Calculations on a substitutional tin impurity at the silicon site (Sn$_{\mathrm{Si}}$) in 4H-silicon carbide (4H polytype, hexagonal (h) Si site, neutral, averaged over directions) with HSE06 (partly with r²SCAN force constants) + T-matrix and Boltzmann transport (remark: the same calculation in r2SCAN missed its lab check; from a small supercell, whose images affect the defect strongly) yield a lattice thermal conductivity at 300 K (1e17 defects/cm³) of 466 W/(m K), a lattice thermal conductivity at 300 K (1e18 defects/cm³) of 430 W/(m K), a lattice thermal conductivity at 300 K (1e19 defects/cm³) of 328 W/(m K) and a lattice thermal conductivity at 300 K (1e20 defects/cm³) of 175 W/(m K).